Formula  Case  Theory  Remark  Shortest bond length Mo-O [Å]  Longest bond length Mo-O [Å]  Shortest bond length Mo-Mo [Å]  Longest bond length Mo-Mo [Å]  Bond length Mo-F (to the adsorbate) [Å]
O-covered Mo(110) (0.50 ML, threefold sites, 2×1)  surface Mo atom (bonded to 2 O and 10 Mo, and to F of the adsorbate; 1.1 Å below the adsorbate-free surface's top heavy atom) beside reacted ClF3 (split into Cl (on Mo) and 3 × F (on Mo)), coverage 0.89 per nm²  r2SCAN+rVV10  other products may be lower  2.01  2.04  2.67  3.26  2.32